Simulation summary

Formula; Space group; Case; Method; Remark; Result
HfZrTa2NbC5; Imm2, orthorhombic; under biaxial strain of -3% in the (001) plane; PBEsol; -; "density of electronic states g(E) within roughly 0.2 eV on either side of the Fermi level 0.308 states/eV per atom; E_strain 44.39 meV atom⁻¹; average in-plane stress (tensile positive) -21.53 GPa"
AgAlSe2; I4/mcm; -; PBEsol; -; density of electronic states g(E) within roughly 0.2 eV on either side of the Fermi level 0.023 states/eV per atom
Zr8W; I4/mmm, tetragonal; (001) biaxial strain, ε_∥ = +1%, ε_⊥ = 0; PBEsol; -; "density of electronic states g(E) within roughly 0.2 eV on either side of the Fermi level 1.541 states/eV per atom; E_strain 2.698 meV atom⁻¹; average in-plane stress (tensile positive) 1.944 GPa"
FeSnPb; Ima2, orthorhombic; -; r²SCAN; -; "density of electronic states g(E) within roughly 0.2 eV on either side of the Fermi level 0.525 states/eV per atom; spin polarization P close to the Fermi level -18.27 %; largest atomic spin magnetic moment 2.521 μB"
NaAc2OsSe6; Fm-3m, cubic; -; r²SCAN+SOC; -; density of electronic states g(E) within roughly 0.2 eV on either side of the Fermi level 0.852 states/eV per atom
TaMoSi2C4; P3m1; -; r²SCAN+SOC; -; density of electronic states g(E) within roughly 0.2 eV on either side of the Fermi level 0.397 states/eV per atom
Nb5IrGa2; I4/mmm, tetragonal; -; PBEsol; -; density of electronic states g(E) within roughly 0.2 eV on either side of the Fermi level 0.971 states/eV per atom
AuVS2; R-3m; at 10 GPa; v2-sregTM; -; "density of electronic states g(E) within roughly 0.2 eV on either side of the Fermi level 0.433 states/eV per atom; average Fermi velocity 3.803 10⁵ m/s"
IrPd2; I4/mmm, tetragonal; external pressure of 12 GPa; revTPSS; -; "density of electronic states g(E) within roughly 0.2 eV on either side of the Fermi level 1.634 states/eV per atom; average Fermi velocity 3.472 10⁵ m/s"
Na2CoNiO4; C2/m, monoclinic; +5.4% [100]/[010] shear strain; PBEsol; -; "density of electronic states g(E) within roughly 0.2 eV on either side of the Fermi level 0.331 states/eV per atom; spin polarization P close to the Fermi level 98.69 %; largest atomic spin magnetic moment 0.800 μB; E_strain 5.919 meV atom⁻¹; shear stress 3.759 GPa"
Am2O2BrCl; P4mm, tetragonal; under biaxial strain of +3% in the (100) plane; r²SCAN; doubtful; "density of electronic states g(E) within roughly 0.2 eV on either side of the Fermi level 0.638 states/eV per atom; spin polarization P close to the Fermi level 100 %"
TaV2N3; R32, rhombohedral; -; PBEsol; -; "density of electronic states g(E) within roughly 0.2 eV on either side of the Fermi level 0.117 states/eV per atom; Hill shear modulus 253.9 GPa; E_Hill 615.2 GPa; C11 640.7 GPa; C12 216.7 GPa; C13 149.0 GPa"